- trigonal LaSnSbO6 (P-31c): HSE06 hybrid DFT energy difference ΔE with respect to the P312 ordered configuration -0.344 meV per atom
- NaLiCuF6 (P-31c): WC (remark: doubtful: it includes the strain energy of another functional's geometry) energy difference ΔE with respect to the P312 ordered configuration -1.383 meV per atom